First-principles data

At the DFT (PBE) level, TaV₅N₆ (P6̄2m) (remark: doubtful: it includes the strain energy of another functional's geometry) shows a formation enthalpy of -1.01 eV per atom.